Computed values

When NH2 adsorbed on an amorphous SiO2 surface with 2.1 –OTMS and 2.1 OH per nm² (coverage 0.69 per nm², reacted: its N on 1 Si, CH3 came loose from the slab, and in the surface 1 Si-C bond opened) is calculated with r2SCAN+rVV10 (remark: not checked against measurements; one small patch, and a learned potential made the glass; the surface is metastable, as it has a lower form; other products may be lower), the energy of reactive adsorption from the gas phase, negative for exothermic adsorption is -1.01 eV.